Calculated properties

Q: What does harmonic transition-state theory on RPBE//rev-vdW-DF2 give for the reaction Ru(Me-amd)2(CO)2* → Ru(CH3NC(CH3)NCH2)(Me-amd)(CO)2* + H* on Ru(0001) precovered with 3.8 NH per nm² (1.59 nm² cell, Me-amd: N,N'-dimethylacetamidinate) (remark: may be too fast, as any rise to the separated fragments isn't counted)?
A: The log10(sr) at 300 °C, with sr the reactive sticking coefficient without blocking by the layer is -21.0.

Q: What does harmonic transition-state theory on RPBE//rev-vdW-DF2 give for the reaction H2* → 2 H* on Mo(110) precovered with 10.7 F per nm² (1.12 nm² cell) (remark: the layer has a lower arrangement that the search missed; any barrier to entering the layer is left out)?
A: The log10(sr) at 300 °C, with sr the reactive sticking coefficient without blocking by the layer is -4.0.